Computed values

When an O atom (bonded to 3 Ga; 3.28 Å from the defect) at interstitial H (charge -1; as a hydroxyl; nearest metals In at 2.6 Å, Zn at 2.6 Å, Ga at 2.7 Å, Ga at 2.8 Å and In at 3.0 Å) in non-crystalline InGaZnO4 is calculated with HSE06 on r2SCAN geometries (remark: such values missed their lab check; a learned potential made the glass; metals trap two of the electrons, and in HSE06 such forms are almost never as stable as charge +1; includes a lasting rearrangement of the glass), the ¹⁷O NMR quadrupolar coupling parameter C_Q is 4.42 MHz.
When an O atom (bonded to 3 In and 1 Zn; to 2 In and 1 Zn without the defect; 3.29 Å from the defect) at an O vacancy holding one H (charge +1; as H on metal; the missing O was bonded to 3 In and 1 Zn; nearest metals In at 2.1 Å, In at 2.2 Å, Zn at 2.4 Å, In at 2.8 Å and In at 3.4 Å) in amorphous multicomponent oxide with In, Ga and Zn cations in a mole ratio of 10:1:1 is calculated with DFT-r2SCAN (remark: such values missed their lab check; a learned potential made the glass), the ¹⁷O NMR quadrupolar coupling parameter C_Q is 3.13 MHz and the quadrupolar asymmetry is 0.41.
When an O atom (neighbours In at 2.08 Å (which has 5 O), In at 2.13 Å (6 O), In at 2.16 Å (5 O); 2.86 Å from the defect) at an O vacancy (charge 0; the missing O was bonded to 2 In and 2 Zn; nearest metals Zn at 1.6 Å, Zn at 1.9 Å, In at 2.1 Å, In at 2.5 Å and Ga at 3.4 Å) in amorphous multicomponent oxide with In, Ga and Zn cations in a mole ratio of 2:1:1 is calculated with DFT-r2SCAN (remark: such values missed their lab check; a learned potential made the glass), the ¹⁷O NMR quadrupolar coupling parameter C_Q is 4.22 MHz and the quadrupolar asymmetry is 0.70.